Simulation summary

Task: estimate the optB88-vdW on rev-vdW-DF2 geometries result for an ordered monolayer of the thiol C11H24OS (R-SH → RS* + H*, R = 11-hydroxyundecyl, H* on a surface anion) on (001) face of bare monoclinic HfO2 (coverage 3.79 molecules nm⁻², 1 per surface cell) (remark: not checked against measurements).
Answer: monolayer formation energy per molecule from the uncoated substrate and the vapor (negative values favorable) -2.88 eV

Task: estimate the r²SCAN+rVV10 on rev-vdW-DF2 geometries result for an ordered monolayer of the phosphonic acid C2H7O3P (R-PO(OH)2 → RPO3H* + ½ H2, R = ethyl) on unmodified ruthenium (0001) (coverage 3.97 molecules nm⁻², 1 per surface cell) (remark: not checked against measurements).
Answer: monolayer formation energy per molecule from the uncoated substrate and the vapor (negative values favorable) -2.46 eV and substrate work function before coating 5.17 eV

Q: What does BEEF-vdW on rev-vdW-DF2 geometries give for an ordered monolayer of the sulfonic acid C12H26O3S (R-SO3H → RSO3* + ½ H2, R = dodecyl) on unmodified cobalt (0001) (coverage 4.76 molecules nm⁻², 1 per surface cell) (remark: not checked against measurements)?
A: The monolayer formation energy per molecule from the uncoated substrate and the vapor (negative values favorable) is -1.48 eV and the substrate work function before coating is 5.14 eV.

Task: estimate the BEEF-vdW on rev-vdW-DF2 geometries result for an ordered monolayer of the carboxylic acid C3H6O2 (R-COOH → RCOO* + H*, R = ethyl, H* on a surface anion) on (001) face of bare monoclinic WO3 (coverage 3.69 molecules nm⁻², 2 per surface cell) (remark: not checked against measurements; protons moved, so the layer isn't quite the equation's product).
Answer: monolayer formation energy per molecule from the uncoated substrate and the vapor (negative values favorable) -0.95 eV

Task: estimate the rev-vdW-DF2 result for an ordered monolayer of the phosphonic acid C18H39O3P (R-PO(OH)2 → RPO3H* + ½ H2, R = octadecyl) on bare Cu(100) (4.51 molecules per nm², 2 per cell) (remark: not checked against measurements).
Answer: monolayer formation energy per molecule from the uncoated substrate and the vapor (negative values favorable) -3.20 eV, energy change per unit area on reaction of the gas with the uncoated surface (negative if energy is released) -14.4 eV/nm² and substrate work function before coating 4.81 eV

Task: estimate the BEEF-vdW on rev-vdW-DF2 geometries result for an ordered monolayer of the thiol C11H24OS (R-SH → RS* + ½ H2, R = 11-hydroxyundecyl) on pristine TiN(100) (coverage 3.2 molecules nm⁻², 2 per surface cell) (remark: not checked against measurements).
Answer: monolayer formation energy per molecule from the uncoated substrate and the vapor (negative values favorable) -1.62 eV and substrate work function before coating 3.14 eV

Task: estimate the rev-vdW-DF2 result for an ordered monolayer of the silanetriol C2H8O3Si (O-H* + R-Si(OH)3 → O-Si(OH)2R* + H2O, R = ethyl) on OH-terminated α-quartz SiO2(0001) with 9.7 geminal OH groups per nm² (coverage 3.25 molecules nm⁻², 2 per surface cell) (remark: not checked against measurements; the silanes aren't cross-linked).
Answer: monolayer formation energy per molecule from the uncoated substrate and the vapor (negative values favorable) -0.58 eV and energy change per unit area on reaction of the gas with the uncoated surface (negative if energy is released) -1.9 eV/nm²

Task: estimate the optB88-vdW on rev-vdW-DF2 geometries result for an ordered monolayer of the carboxylic acid C19H38O2 (R-COOH → RCOO* + H*, R = octadecyl, H* on a surface anion) on pristine (101) face of TiO2 in the anatase structure (coverage 5.17 molecules nm⁻², 2 per surface cell) (remark: not checked against measurements).
Answer: monolayer formation energy per molecule from the uncoated substrate and the vapor (negative values favorable) -3.40 eV

Q: What does rev-vdW-DF2 give for an ordered monolayer of the aminosilane C10H17NSi (O-H* + R-SiMe2(NMe2) → O-SiMe2R* + HNMe2, R = phenyl) on OH-covered (0001) face of α-Al2O3 bearing 15.3 bridging OH groups per square nanometre (coverage 3.41 molecules nm⁻², 2 per surface cell) (remark: not checked against measurements; includes a rearrangement of the surface)?
A: The monolayer formation energy per molecule from the uncoated substrate and the vapor (negative values favorable) is 0.75 eV and the energy change per unit area on reaction of the gas with the uncoated surface (negative if energy is released) is 2.6 eV/nm².

Q: What does rev-vdW-DF2 give for an ordered monolayer of the thiol C4H10S (R-SH → RS* + H*, R = butyl, H* on a surface anion) on pristine Cu2O(111) (coverage 3.23 molecules nm⁻², 1 per surface cell) (remark: not checked against measurements; a non-stoichiometric surface may be more stable; includes a rearrangement of the surface)?
A: The monolayer formation energy per molecule from the uncoated substrate and the vapor (negative values favorable) is -1.98 eV and the energy change per unit area on reaction of the gas with the uncoated surface (negative if energy is released) is -6.4 eV/nm².

Q: What does r²SCAN+rVV10 on rev-vdW-DF2 geometries give for an ordered monolayer of the carboxylic acid C19H38O2 (R-COOH → RCOO* + ½ H2, R = octadecyl) on unmodified tantalum (110) (coverage 5.21 molecules nm⁻², 2 per surface cell) (remark: not checked against measurements; a carboxylate has bent over, and binds through its carbon too)?
A: The monolayer formation energy per molecule from the uncoated substrate and the vapor (negative values favorable) is -4.70 eV.

Q: What does rev-vdW-DF2 give for an ordered monolayer of the thiol C6H6S (R-SH → RS* + ½ H2, R = phenyl) on unmodified platinum (111) (coverage 5 molecules nm⁻², 2 per surface cell) (remark: not checked against measurements)?
A: The monolayer formation energy per molecule from the uncoated substrate and the vapor (negative values favorable) is -1.52 eV, the energy change per unit area on reaction of the gas with the uncoated surface (negative if energy is released) is -7.6 eV/nm² and the substrate work function before coating is 5.96 eV.